DFT results

Crystal; Space group; Functional; Result
cubic Sc5AgTe8; #216; r2SCAN+rVV10; ΔE(VB1–VB2) 0.00 eV
trigonal Y3NS2; #164; DFT-r2SCAN; "shear modulus 71.7 GPa; Young's modulus (Y) 178 GPa; ν 0.24; mass per unit volume 5.08 g cm⁻³; hydrostatic bulk modulus 115 GPa; universal elastic anisotropy index 0.56"